DFT results

Crystal, Space group, Functional, Rigidity modulus [GPa], Elastic modulus [GPa]
HfRu2PtIn2, #123, DFT (r2SCAN), 83, 217
Hf2Si (dihafnium silicide), #140, DFT (r2SCAN), 109, 263
Ca2SnN, #63, DFT (r2SCAN), 34, 85
Sc3ZrO, #123, DFT (r2SCAN), 37, 98